First-principles data

PBEsol run on MnFe2Rh9 (P4/mmm, tetragonal), point defect V_{Rh}[0] (site 1 of 4), 48-atom cell, from the pure elements (remark: not the ground state) finished: E_f = 2.14 eV
PBEsol run on TiNbSi4 (C2/m, monoclinic), (001)-oriented surface, 7.2 Å film finished: electronic density of states near the Fermi level (within about 0.2 eV) = 0.495 states/eV per atom
r2SCAN run on rhombohedral perovskite lanthanum gallate, point defect Ru_{Ga}, 1 in 8 finished: a-axis lattice constant = 5.559 Å, lattice constant c = 13.32 Å, mean dopant-site bond length (CN = 6) = 2.043 Å, volumetric strain based on volume per atom = 0.762 %
r2SCAN run on Ag2CdSiSeTe3 (Cm, monoclinic) finished: mean atomic volume = 30.0 Å³/atom
r2SCAN run on Pd8AuIn2 (C2/m, monoclinic), (001)-oriented surface, 12.1 Å film finished: surface energy = 1.50 J m⁻²
r2SCAN+SOC run on Ba2Sr2Pd (P4/mmm, tetragonal), point defect V_{Pd}[0], 30-atom cell finished: electronic density of states near the Fermi level (within about 0.4 eV) = 0.878 states/eV per atom
PBEsol run on BaIn4Ga3 (P4/mmm, tetragonal), point defect V_{Ga}[0] (8-fold site), 32-atom cell, from the pure elements finished: E_f = 0.18 eV
Stillinger-Weber (force field) run on Hg2Zn5Cd3S2Te8 (P1, triclinic) finished: G_VRH = 22.60 GPa, VRH Young's modulus = 59.85 GPa, ω_max(Γ) of the simulation cell = 409.4 cm-1, mixing enthalpy with respect to I-4 HgZn4STe4 and I-4 HgCd4STe4 = 5.489 meV atom⁻¹, VRH Poisson's ratio = 0.324, longitudinal acoustic velocity (polycrystalline average) = 3.755 km s⁻¹